## amorphous 2:1:3 indium-gallium-zinc oxide, O atom (bonded to 1 Ga and 2 Zn; to 1 Ga and 3 Zn without the defect; 1.47 Å from the defect) at interstitial H (charge +1; as a hydroxyl; nearest metals Zn at 2.3 Å, Zn at 2.3 Å, Zn at 2.7 Å, Zn at 2.7 Å and Ga at 2.8 Å)
r²SCAN results
remark: such values missed their lab check; a learned potential made the glass
C_Q(¹⁷O): 4.35 MHz
η_Q: 0.84

## amorphous 10:1:1 indium-gallium-zinc oxide, O atom (bonded to 4 In; 3.84 Å from the defect) at an O vacancy (charge +2; the missing O was bonded to 2 In and 1 Ga; nearest metals In at 2.0 Å, In at 2.2 Å, Ga at 2.3 Å, In at 3.6 Å and Zn at 3.8 Å)
HSE06 on r2SCAN geometries results
remark: such values missed their lab check; a learned potential made the glass; includes a lasting rearrangement of the glass
C_Q(¹⁷O): 1.65 MHz

## amorphous 1:1:2 indium-gallium-zinc oxide, O atom (bonded to 1 In and 2 Zn; 3.54 Å from the defect) at interstitial H (charge +1; as a hydroxyl; nearest metals Zn at 2.5 Å, Zn at 2.6 Å, In at 2.8 Å, Zn at 2.8 Å and Zn at 2.9 Å)
HSE06 on r2SCAN geometries results
remark: such values missed their lab check; a learned potential made the glass
C_Q(¹⁷O): 5.29 MHz

## amorphous In-Ga-Zn oxide (In:Ga:Zn = 2:1:1), O atom (bonded to 3 In and 1 Zn; 3.16 Å from the defect) at an O vacancy (charge 0; the missing O was bonded to 1 Ga and 2 Zn; nearest metals Ga at 1.6 Å, Zn at 1.6 Å, Zn at 2.8 Å, Zn at 3.0 Å and Zn at 3.3 Å)
LAK on r2SCAN geometries results
remark: such values missed their lab check; a learned potential made the glass
C_Q(¹⁷O): 3.79 MHz

## amorphous 2:1:2 indium-gallium-zinc oxide, O atom (bonded to 1 In and 3 Zn; 2.45 Å from the defect) at an O vacancy (charge +2; the missing O was bonded to 1 Ga and 3 Zn; nearest metals Ga at 2.1 Å, Zn at 2.2 Å, Zn at 2.3 Å, Zn at 2.7 Å and Zn at 3.2 Å)
LAK on r2SCAN geometries results
remark: such values missed their lab check; a learned potential made the glass; includes a lasting rearrangement of the glass
C_Q(¹⁷O): -1.69 MHz

## amorphous In-Ga oxide (In:Ga = 2:1), O atom (bonded to 2 In and 1 Ga; 3.39 Å from the defect) at an O vacancy holding one H (charge +1; as H on metal; the missing O was bonded to 1 In and 2 Ga; nearest metals Ga at 2.1 Å, Ga at 2.5 Å, In at 3.1 Å, Ga at 3.2 Å and Ga at 3.6 Å)
HSE06 on r2SCAN geometries results
remark: such values missed their lab check; a learned potential made the glass
C_Q(¹⁷O): 5.61 MHz

## a-InGaZnO₄, O atom (bonded to 1 In and 2 Zn at 1.88 to 2.00 Å), melt-quench model no. 7, without defects
r2SCAN with semicore states results
remark: such values missed their lab check; a learned potential made the glass
C_Q(¹⁷O): 4.96 MHz

## amorphous oxide of In and Ga in the atomic ratio 1:1, O atom (bonded to 3 In; to 3 In and 1 Ga without the defect; 3.84 Å from the defect) at an O vacancy (charge +2; the missing O was bonded to 3 In; nearest metals In at 1.9 Å, In at 2.3 Å, In at 2.4 Å, In at 3.1 Å and Ga at 3.2 Å)
HSE06 on r2SCAN geometries results
remark: such values missed their lab check; a learned potential made the glass
C_Q(¹⁷O): 4.69 MHz